First-principles data

Within r²SCAN, rhombohedral NaSbTe2 (space group R-3m) is found to have a mass per unit volume of 5.24 g/cm³, a signed distance to the hull of all other phases (positive above) of -27 meV atom⁻¹ and a cohesive energy per atom of 2.58 eV per atom. Experiment gives NaSbTe2 (cubic, Fm-3m) a density of 5.24 g/cm³ (X-ray density, metastable, quenched).
Within r²SCAN+U, trigonal Ba3FeNb2O9 (space group P-3m1) is found to have a mass per unit volume of 6.37 g/cm³ and a signed distance to the hull of all other phases (positive above) of -25 meV atom⁻¹.
orthorhombic Co3Pt5 (space group Cmmm) was studied in r²SCAN, where its mass per unit volume equals 17.07 g/cm³, its signed distance to the hull of all other phases (positive above) equals 18 meV atom⁻¹, its cohesive energy per atom equals 5.46 eV per atom and its D(E_F) equals 0.62 per eV per atom.
NaCl-type SnS was studied in r²SCAN, where its mass per unit volume equals 5.10 g/cm³, its signed distance to the hull of all other phases (positive above) equals 96 meV atom⁻¹, its cohesive energy per atom equals 3.50 eV per atom and its D(E_F) equals 0.01 per eV per atom. In experiments on SnS (Pnma), the cohesive energy is 682 kJ/mol, or 3.53 eV per atom (heats of formation). In experiments on SnS (herzenbergite, Pnma), the density is 5.22 g/cm³.
Within r²SCAN, rhombohedral MgHfO3 (space group R3c) is found to have a mass per unit volume of 7.33 g/cm³, a signed distance to the hull of all other phases (positive above) of 32 meV atom⁻¹ and a cohesive energy per atom of 6.76 eV per atom.
monoclinic Ba2CaI6 (space group P21/c) was studied in r²SCAN, where its mass per unit volume equals 4.54 g/cm³, its signed distance to the hull of all other phases (positive above) equals 7 meV atom⁻¹ and its cohesive energy per atom equals 3.53 eV per atom.
Within r²SCAN+U, triclinic MgV4O10 (space group P-1) is found to have a mass per unit volume of 3.40 g/cm³ and a signed distance to the hull of all other phases (positive above) of 53 meV atom⁻¹.
Within r²SCAN+U, triclinic V4O5(PO4)2 (space group P1) is found to have a mass per unit volume of 3.91 g/cm³ and a signed distance to the hull of all other phases (positive above) of -4 meV atom⁻¹.
half-Heusler CePtBi was studied in r²SCAN, where its mass per unit volume equals 11.16 g/cm³, its signed distance to the hull of all other phases (positive above) equals -85 meV atom⁻¹, its cohesive energy per atom equals 5.10 eV per atom and its D(E_F) equals 0.00 per eV per atom.
Within r²SCAN, hexagonal AlNb3O9 (space group P-6c2) is found to have a mass per unit volume of 2.96 g/cm³, a signed distance to the hull of all other phases (positive above) of 189 meV atom⁻¹ and a cohesive energy per atom of 6.52 eV per atom.
cubic Na3LaO3 (space group Pm-3m) was studied in r²SCAN, where its mass per unit volume equals 3.69 g/cm³, its signed distance to the hull of all other phases (positive above) equals 25 meV atom⁻¹ and its cohesive energy per atom equals 4.45 eV per atom.
orthorhombic Sc6GeS4 (space group Cmcm) was studied in r²SCAN, where its mass per unit volume equals 3.79 g/cm³, its signed distance to the hull of all other phases (positive above) equals 14 meV atom⁻¹, its cohesive energy per atom equals 5.38 eV per atom and its D(E_F) equals 0.48 per eV per atom.
Within r²SCAN, monoclinic LaNiO2(O2) (space group P21/c) is found to have a mass per unit volume of 6.06 g/cm³, a signed distance to the hull of all other phases (positive above) of 136 meV atom⁻¹ and a cohesive energy per atom of 5.27 eV per atom.
Within r²SCAN, Ta2Mn3Ru (space group P63/mmc) is found to have a mass per unit volume of 12.15 g/cm³, a signed distance to the hull of all other phases (positive above) of 21 meV atom⁻¹, a cohesive energy per atom of 5.50 eV per atom and a D(E_F) of 0.74 per eV per atom.
Within r²SCAN, hexagonal Laves phase ScFe2 (space group P63/mmc) is found to have a mass per unit volume of 5.93 g/cm³, a signed distance to the hull of all other phases (positive above) of 18 meV atom⁻¹, a cohesive energy per atom of 4.60 eV per atom and a D(E_F) of 0.69 per eV per atom.
monoclinic Ca(SCN)2 (space group C2/c) was studied in r²SCAN, where its mass per unit volume equals 2.14 g/cm³, its signed distance to the hull of all other phases (positive above) equals 193 meV atom⁻¹ and its cohesive energy per atom equals 5.20 eV per atom.
Mn3PtN antiperovskite was studied in r²SCAN, where its mass per unit volume equals 9.77 g/cm³, its signed distance to the hull of all other phases (positive above) equals -45 meV atom⁻¹, its cohesive energy per atom equals 4.69 eV per atom and its D(E_F) equals 0.35 per eV per atom.
SrW2O6 (space group C2/m) was studied in r²SCAN, where its mass per unit volume equals 7.26 g/cm³, its signed distance to the hull of all other phases (positive above) equals 67 meV atom⁻¹ and its cohesive energy per atom equals 6.42 eV per atom.
trigonal V3Cr2Ga (space group P-3m1) was studied in GGA-PBEsol, where its mass per unit volume equals 7.26 g/cm³, its signed distance to the hull of all other phases (positive above) equals 12 meV atom⁻¹ and its D(E_F) equals 0.36 per eV per atom.
orthorhombic Cu3VSe2S2 (space group Cmm2) was studied in r²SCAN, where its mass per unit volume equals 4.68 g/cm³, its signed distance to the hull of all other phases (positive above) equals -1 meV atom⁻¹ and its cohesive energy per atom equals 4.06 eV per atom.
Within r²SCAN, SrY2Te4 (space group P2/m) is found to have a mass per unit volume of 4.96 g/cm³, a signed distance to the hull of all other phases (positive above) of 9 meV atom⁻¹ and a cohesive energy per atom of 4.52 eV per atom.
Within r²SCAN+rVV10, rhombohedral Fe3Se8 (space group R-3) is found to have a mass per unit volume of 6.69 g/cm³, a signed distance to the hull of all other phases (positive above) of 49 meV atom⁻¹ and a cohesive energy per atom of 3.54 eV per atom.
Within r²SCAN, tetragonal BaSr2Ti2O7 (space group I4/mmm) is found to have a mass per unit volume of 5.41 g/cm³, a signed distance to the hull of all other phases (positive above) of 3 meV atom⁻¹ and a cohesive energy per atom of 6.28 eV per atom.
tetragonal SrScPt (space group P4/nmm) was studied in r²SCAN+rVV10, where its mass per unit volume equals 6.80 g/cm³, its signed distance to the hull of all other phases (positive above) equals 15 meV atom⁻¹, its cohesive energy per atom equals 4.93 eV per atom and its D(E_F) equals 1.02 per eV per atom.